DFT results

Mg-Pd-Au-Zn compound Mg3PdAu5Zn3 in Imm2, #44
functional: r2SCAN
maximum distance from Pd to its first-shell neighbors: 2.749 angstrom

tantalum palladium telluride TaPdTe4 in Cm, #8, -1% isotropic strain within the (100) plane
functional: r2SCAN+rVV10
maximum distance from Pd to its first-shell neighbors: 3.143 angstrom
out-of-plane strain normal to (100): 1.329 %

Re-Pd compound RePd5 in Cmmm, #65
functional: r2SCAN
maximum distance from Pd to its first-shell neighbors: 2.885 angstrom

Pd-Sn compound PdSn3 in Pmmn, #59, -0.5% isotropic strain within the (001) plane
functional: r2SCAN
maximum distance from Pd to its first-shell neighbors: 2.802 angstrom
out-of-plane strain normal to (001): 0.512 %

Fe-Pt-Pd-Ni compound Fe2Pt2PdNi2 in C2/m, #12, -0.5% axial strain in the [001] direction
functional: PBEsol
maximum distance from Pd to its first-shell neighbors: 2.672 angstrom
average lateral strain: 0.190 %

orthorhombic palladium monosilicide, +0.75% axial strain in the [010] direction
functional: r2SCAN
maximum distance from Pd to its first-shell neighbors: 2.913 angstrom
average lateral strain: -0.266 %

Ca-Cu-Pd-Zn compound CaCu3PdZn2 in Fmm2, #42, +1.6% isotropic strain within the (001) plane
functional: r2SCAN
maximum distance from Pd to its first-shell neighbors: 3.056 angstrom
out-of-plane strain normal to (001): -1.517 %

Mn-Fe-Pt-Pd compound MnFe11Pt2Pd2 in Amm2, #38, -0.8% isotropic strain within the (100) plane
functional: PBEsol
maximum distance from Pd to its first-shell neighbors: 2.665 angstrom
out-of-plane strain normal to (100): 1.052 %